Formula & Symmetry & Theory & Result \\
\hline
VFe5 & Cmmm & PBEsol+DMFT & largest lasting moment of a d shell in the paramagnet 1.895 μB; largest instantaneous moment of a d shell 2.403 μB \\
orthorhombic Ag2 As1 Bi1 Se4 & Imma & N12 & volume 23 Å³ per atom \\